| Crystal | Space group | Method | Remark | Result |
|---|---|---|---|---|
| CaBeSbH | P3m1 | GGA-PBEsol | - | polycrystalline shear modulus in the Voigt-Reuss-Hill approximation 43.52 GPa; isotropic Young's modulus in the Voigt–Reuss–Hill (VRH) scheme 103.8 GPa; elastic stiffness constant C11 138.7 GPa; elastic stiffness constant C12 32.67 GPa; elastic stiffness constant C13 24.62 GPa |
| HgGaI | P3m1 | rev-vdW-DF2 | - | polycrystalline shear modulus in the Voigt-Reuss-Hill approximation 8.01 GPa; isotropic Young's modulus in the Voigt–Reuss–Hill (VRH) scheme 20.46 GPa; elastic stiffness constant C11 30.50 GPa; elastic stiffness constant C12 9.77 GPa; elastic stiffness constant C13 12.11 GPa |
| Sc2InN3 | P-3m1 | PET-OMAD-S (machine-learned potential) | - | polycrystalline shear modulus in the Voigt-Reuss-Hill approximation 114.7 GPa; isotropic Young's modulus in the Voigt–Reuss–Hill (VRH) scheme 288.1 GPa; elastic stiffness constant C11 385.1 GPa; elastic stiffness constant C12 118.7 GPa; elastic stiffness constant C13 103.2 GPa; elastic stiffness constant C33 353.2 GPa |
| Hg3S2Te | I-4m2, No. 119 | Stillinger-Weber (force field) | - | polycrystalline shear modulus in the Voigt-Reuss-Hill approximation 17.86 GPa; isotropic Young's modulus in the Voigt–Reuss–Hill (VRH) scheme 48.44 GPa; elastic stiffness constant C11 75.04 GPa; elastic stiffness constant C12 40.66 GPa; elastic stiffness constant C13 49.17 GPa; elastic stiffness constant C33 77.48 GPa |
| HfThBr8 | I-4m2, No. 119 | PET-MAD-S 1.6 (machine-learned potential) | - | polycrystalline shear modulus in the Voigt-Reuss-Hill approximation 20.31 GPa; isotropic Young's modulus in the Voigt–Reuss–Hill (VRH) scheme 51.02 GPa; elastic stiffness constant C11 105.3 GPa; elastic stiffness constant C12 15.26 GPa; elastic stiffness constant C13 16.15 GPa; elastic stiffness constant C33 39.39 GPa |
| MgPd2Cu | Fm-3m | PET-OMat-S (machine-learned potential) | - | polycrystalline shear modulus in the Voigt-Reuss-Hill approximation 41.97 GPa; isotropic Young's modulus in the Voigt–Reuss–Hill (VRH) scheme 112.7 GPa; elastic stiffness constant C11 140.1 GPa; elastic stiffness constant C12 108.9 GPa; elastic stiffness constant C44 79.36 GPa; isotropic Poisson ratio (VRH) 0.343 |
| Ca2PdSe | R-3m, No. 166 | MACE-MPA-0 (machine-learned potential) | - | polycrystalline shear modulus in the Voigt-Reuss-Hill approximation 22.32 GPa; isotropic Young's modulus in the Voigt–Reuss–Hill (VRH) scheme 57.03 GPa; elastic stiffness constant C11 71.37 GPa; elastic stiffness constant C12 23.85 GPa; elastic stiffness constant C13 32.17 GPa; elastic stiffness constant C33 65.84 GPa |
| ordered ZnSn0.5Si0.5N2 | I-4, No. 82 | MACE-MPA-0 (machine-learned potential) | - | polycrystalline shear modulus in the Voigt-Reuss-Hill approximation 79.36 GPa; isotropic Young's modulus in the Voigt–Reuss–Hill (VRH) scheme 202.1 GPa; elastic stiffness constant C11 205.9 GPa; elastic stiffness constant C12 115.7 GPa; elastic stiffness constant C13 120.4 GPa; elastic stiffness constant C33 211.5 GPa |
| AgInSe2O8 | C2/m, No. 12 | PET-MAD-S 1.6 (machine-learned potential) | - | polycrystalline shear modulus in the Voigt-Reuss-Hill approximation 17.15 GPa; isotropic Young's modulus in the Voigt–Reuss–Hill (VRH) scheme 43.74 GPa; isotropic Poisson ratio (VRH) 0.276; longitudinal wave velocity of the polycrystalline aggregate 3.393 km/s; S-wave velocity of the polycrystalline material 1.889 km/s; elastic-constant Debye temperature TD 255.9 K |
| MgZn2S2Se | I-4m2, No. 119 | PET-OMAD-S+D3(BJ) (machine-learned potential) | - | polycrystalline shear modulus in the Voigt-Reuss-Hill approximation 24.75 GPa; isotropic Young's modulus in the Voigt–Reuss–Hill (VRH) scheme 66.33 GPa; elastic stiffness constant C11 112.3 GPa; elastic stiffness constant C12 36.42 GPa; elastic stiffness constant C13 58.88 GPa; elastic stiffness constant C33 89.35 GPa |
| Ba3In3Ge2SbO14 | P321, No. 150 | SevenNet-l3i5+D3(BJ) (machine-learned potential) | - | polycrystalline shear modulus in the Voigt-Reuss-Hill approximation 13.87 GPa; isotropic Young's modulus in the Voigt–Reuss–Hill (VRH) scheme 39.39 GPa; elastic stiffness constant C11 102.6 GPa; elastic stiffness constant C12 73.55 GPa; elastic stiffness constant C13 60.65 GPa; elastic stiffness constant C33 151.4 GPa |
| Sc2AuAg3 | P4mm, No. 99 | PET-OMat-S (machine-learned potential) | - | polycrystalline shear modulus in the Voigt-Reuss-Hill approximation 39.26 GPa; isotropic Young's modulus in the Voigt–Reuss–Hill (VRH) scheme 103.2 GPa; elastic stiffness constant C11 114.4 GPa; elastic stiffness constant C12 87.40 GPa; elastic stiffness constant C13 66.37 GPa; elastic stiffness constant C33 169.0 GPa |
| Rb2CrBr4 | I4/mmm, No. 139 | PET-OMat-S (machine-learned potential) | - | polycrystalline shear modulus in the Voigt-Reuss-Hill approximation 7.02 GPa; isotropic Young's modulus in the Voigt–Reuss–Hill (VRH) scheme 18.39 GPa; elastic stiffness constant C11 30.29 GPa; elastic stiffness constant C12 9.02 GPa; elastic stiffness constant C13 9.11 GPa; elastic stiffness constant C33 29.63 GPa |
| PbGe3 | Cmcm, No. 63 | PET-MAD-S 1.6 (machine-learned potential) | - | polycrystalline shear modulus in the Voigt-Reuss-Hill approximation 25.99 GPa; isotropic Young's modulus in the Voigt–Reuss–Hill (VRH) scheme 66.67 GPa; isotropic Poisson ratio (VRH) 0.283; longitudinal wave velocity of the polycrystalline aggregate 3.658 km/s; S-wave velocity of the polycrystalline material 2.014 km/s; elastic-constant Debye temperature TD 221.3 K |
| Sc6Ir3RuTl2 | I4mm, No. 107 | PET-OMat-S (machine-learned potential) | - | polycrystalline shear modulus in the Voigt-Reuss-Hill approximation 50.30 GPa; isotropic Young's modulus in the Voigt–Reuss–Hill (VRH) scheme 128.0 GPa; maximum zone-centre phonon frequency ω_max of the modelled cell 314.2 1/cm; alloy formation enthalpy from the P4/mmm parent compounds Sc3Ru2Tl and Sc3Ir2Tl -7.813 meV per atom; isotropic Poisson ratio (VRH) 0.273; longitudinal wave velocity of the polycrystalline aggregate 4.048 km/s |
| LaIr2Zn2B | P4/mmm, No. 123 | MACE-MPA-0 (machine-learned potential) | - | polycrystalline shear modulus in the Voigt-Reuss-Hill approximation 75.48 GPa; isotropic Young's modulus in the Voigt–Reuss–Hill (VRH) scheme 192.5 GPa; elastic stiffness constant C11 315.5 GPa; elastic stiffness constant C12 92.33 GPa; elastic stiffness constant C13 72.04 GPa; elastic stiffness constant C33 210.2 GPa |
| CdAsP | P3m1, No. 156 | r²SCAN | - | polycrystalline shear modulus in the Voigt-Reuss-Hill approximation 19.87 GPa; isotropic Young's modulus in the Voigt–Reuss–Hill (VRH) scheme 53.17 GPa; isotropic Poisson ratio (VRH) 0.338; longitudinal wave velocity of the polycrystalline aggregate 3.703 km/s; S-wave velocity of the polycrystalline material 1.831 km/s; elastic-constant Debye temperature TD 224.0 K |
| ordered GaSb0.2As0.8 | I-4, No. 82 | GGA-PBEsol | - | polycrystalline shear modulus in the Voigt-Reuss-Hill approximation 40.24 GPa; isotropic Young's modulus in the Voigt–Reuss–Hill (VRH) scheme 100.1 GPa; elastic stiffness constant C11 110.9 GPa; elastic stiffness constant C12 37.90 GPa; elastic stiffness constant C13 46.31 GPa |
| CuGaSnTe4 | I-4, No. 82 | GGA-PBEsol | - | polycrystalline shear modulus in the Voigt-Reuss-Hill approximation 18.41 GPa; isotropic Young's modulus in the Voigt–Reuss–Hill (VRH) scheme 46.11 GPa; elastic stiffness constant C11 47.82 GPa; elastic stiffness constant C12 23.91 GPa; elastic stiffness constant C13 22.13 GPa; elastic stiffness constant C33 47.56 GPa |
| B2Al2P3As | P3m1, No. 156 | PET-OMat-S (machine-learned potential) | - | polycrystalline shear modulus in the Voigt-Reuss-Hill approximation 68.64 GPa; isotropic Young's modulus in the Voigt–Reuss–Hill (VRH) scheme 167.5 GPa; elastic stiffness constant C11 177.3 GPa; elastic stiffness constant C12 50.80 GPa; elastic stiffness constant C13 42.61 GPa; elastic stiffness constant C33 286.0 GPa |
| Sr3PdAs4 | Immm, No. 71 | MACE-MPA-0 (machine-learned potential) | - | polycrystalline shear modulus in the Voigt-Reuss-Hill approximation 24.14 GPa; isotropic Young's modulus in the Voigt–Reuss–Hill (VRH) scheme 61.49 GPa; isotropic Poisson ratio (VRH) 0.274; longitudinal wave velocity of the polycrystalline aggregate 3.912 km/s; S-wave velocity of the polycrystalline material 2.184 km/s; elastic-constant Debye temperature TD 240.0 K |
| FeMo3Al2 | P3m1 | EAM (force field) | not the ground state | polycrystalline shear modulus in the Voigt-Reuss-Hill approximation 48.57 GPa; isotropic Young's modulus in the Voigt–Reuss–Hill (VRH) scheme 128.5 GPa; maximum zone-centre phonon frequency ω_max of the modelled cell 290.1 1/cm; alloy formation enthalpy from the P-3m1 parent compounds Fe2Al and Mo2Al 19.82 meV per atom; isotropic Poisson ratio (VRH) 0.322; longitudinal wave velocity of the polycrystalline aggregate 5.145 km/s |
| ordered HgS0.4Te0.6 | R3m, No. 160 | PET-OMat-S (machine-learned potential) | - | polycrystalline shear modulus in the Voigt-Reuss-Hill approximation 12.74 GPa; isotropic Young's modulus in the Voigt–Reuss–Hill (VRH) scheme 34.31 GPa; elastic stiffness constant C11 58.51 GPa; elastic stiffness constant C12 27.22 GPa; elastic stiffness constant C13 24.32 GPa; elastic stiffness constant C33 66.86 GPa |
| CaMgSn | P63mc, No. 186 | PET-OMAD-S (machine-learned potential) | - | polycrystalline shear modulus in the Voigt-Reuss-Hill approximation 29.59 GPa; isotropic Young's modulus in the Voigt–Reuss–Hill (VRH) scheme 70.79 GPa; elastic stiffness constant C11 86.90 GPa; elastic stiffness constant C12 32.43 GPa; elastic stiffness constant C13 16.15 GPa; elastic stiffness constant C33 58.23 GPa |